Computed values

rev-vdW-DF2 gives V₂ZnN in P6₃/mmc, no. 194 a D(E) averaged from about 0.4 eV below to about 0.4 eV above E_F of 0.679 states/eV per atom.
r2SCAN gives Al substituting for Si in Ba3Ge2Si2 in Immm (1 in 10) a D(E) averaged from about 0.4 eV below to about 0.4 eV above E_F of 0.491 states/eV per atom.
vdW-DF-cx gives Mn substituting for Ti in ilmenite NiTiO3 in R-3 (7.14% Mn) (remark: not the ground state) a net magnetic moment of the simulation cell (spin only) of 31 Bohr magnetons and a largest atomic spin magnetic moment of 2.732 Bohr magnetons.
r2SCAN predicts that Hf₂FeCoNi₅ in P-1, no. 2 has a magnetization M of 0.5 μ_B/atom.
HSE06 predicts that Zn substituting for In (next to 4 As) in In3Ga2As2Sb3 in F222 (1 in 9) (remark: doubtful: it includes the strain energy of another functional's geometry) has a substitution energy E_sub of 0.6 eV.
r2SCAN+SOC gives the (100) surface of Mg2Ag2In in P4/mbm (11.3 Å film) an E_surf of 0.9 J/m^2.
TASK predicts that Ba2MgUO6 in Fm-3m has a theoretical width of the largest electronic gap close to E_F of 2.559 eV and a theoretical energy gap between occupied and unoccupied states of 2.559 eV.
SCAN predicts that CuCrS₂(11-20) surface in R3m, no. 160 (3.5 Å film) has a largest atomic spin magnetic moment of 3.102 Bohr magnetons.
PET-OMAD-S (machine-learned potential) predicts that a neutral palladium self-interstitial (Pdᵢ) in Pd₂AuSe₃ in P-3m1, no. 164 (36-atom cell, from the pure elements) has an E_f of -0.2 eV.
PBEsol+SOC gives Ga substituting for In (12-fold site) in CeIrIn5 in P4/mmm (1 in 20) a D(E) averaged from about 0.4 eV below to about 0.4 eV above E_F of 1.086 states/eV per atom, a largest atomic spin magnetic moment of 0.502 Bohr magnetons and a magnitude of the largest atomic orbital magnetic moment of 0.351 Bohr magnetons.
optPBE-vdW gives a neutral copper self-interstitial (Cuᵢ) in Rb₂CuF₅ in P4/mmm, no. 123 (32-atom cell, from the pure elements) (remark: doubtful: it includes the strain energy of another functional's geometry) an E_f of -2.8 eV.
vdW-DF3-opt1 predicts that a neutral calcium-site vacancy (V_Ca) (4-fold site) in Ca₃TaN₃ in Cmcm, no. 63 (28-atom cell, from the pure elements) (remark: doubtful: it includes the strain energy of another functional's geometry) has an E_f of 4.5 eV.